First-principles data

Compound  Space group  Case  Theory  Remark  Result
gaseous WOBr⁺  -  triplet, cation of: bromooxotungsten  r2SCAN-D4//ωB97X-D3(BJ)  the singlet is spin-contaminated, so the true gap is probably about twice this  E(singlet) − E(triplet) 0.22 eV
amorphous phase of In-Ga-Zn-O with 1:3:2 cation stoichiometry  -  O atom (bonded to 1 In, 1 Ga and 1 Zn; 3.12 Å from the defect) at an O vacancy (charge 0; the missing O was bonded to 1 In, 1 Ga and 1 Zn; nearest metals Zn at 1.5 Å, Ga at 1.6 Å, In at 2.5 Å, Ga at 3.1 Å and Ga at 3.1 Å)  DFT (r2SCAN)  not checked against measurements; a learned potential made the glass; with the core hole its sign may differ  initial-state O 1s core-level shift (CLS) from the mean O binding energy in the defect-free film 0.10 eV; ΔE_B(O 1s, initial state) with respect to the same site in the defect-free cell 0.17 eV
third transition state in the aqueous oxidation of the Si-As bond of Si(OH)3-AsH2 (a cluster model of arsenic-doped silicon) by H2O2  -  3 further explicit waters, etchant at 1 mol/L, multistep oxidation; at this point: As-O forms, Si-As breaks, O-O breaks and H transfer  ωB97M-V/SMD//B3LYP-D4  -  Si–As(leaving group) Wiberg bond index 0.66; intrinsic atomic orbital (IAO) charge on the Si center 1.67 e; IAO charge q(As) of the leaving atom -0.21 e
gaseous SnMe2(OMe)2  -  name: dimethoxodimethyltin  binary-encounter-Bethe (BEB) theory on Hartree-Fock orbitals with an ωB97M-V threshold  not checked against measurements  electron-impact TICS at 70 eV 17.7 Å²; electron-impact TICS at 100 eV 17.5 Å²; electron-impact TICS at 200 eV 14.1 Å²; electron-impact TICS at 500 eV 8.34 Å²; electron-impact TICS at 1000 eV 5.07 Å²
Br2Cu  C2/m  -  rev-vdW-DF2  has imaginary modes; open d shells are described poorly without a U  ω_max (no LO–TO splitting) 230 1/cm; zero-point vibrational energy 0.019 eV per atom; molar vibrational entropy at 298 K (per mole of formula units) 146.7 J/(mol K)
amorphous In-Ga-Zn oxide (In:Ga:Zn = 2:1:2)  -  In atom (with a share of the trapped electrons; neighbours O at 2.10, 2.14 and 2.14 Å; nearest metal Zn at 2.54 Å; 4.03 Å from the defect) at interstitial H (charge -1; as a hydroxyl; nearest metals Zn at 2.4 Å, In at 2.5 Å, Zn at 2.7 Å, Zn at 2.7 Å and In at 2.9 Å)  HSE06 on r2SCAN geometries  such values missed their lab check, which had only other elements; a learned potential made the glass; metals trap two of the electrons, and in HSE06 such forms are almost never as stable as charge +1; includes a lasting rearrangement of the glass  QCC C_Q for In-115 -302 MHz; η_Q 0.48
In-Zn-O in the amorphous phase (In:Zn at. ratio 1:1)  -  In atom (bonded to 6 O at 2.11 to 2.47 Å), defect-free quenched configuration #3  LAK on r2SCAN geometries  such values missed their lab check, which had only other elements; a learned potential made the glass  QCC C_Q for In-115 102 MHz
Zr5GeSb3  P63/mcm  r2SCAN structure  hybrid DFT (HSE06)  -  average Fermi velocity 4.56 ×10⁵ m/s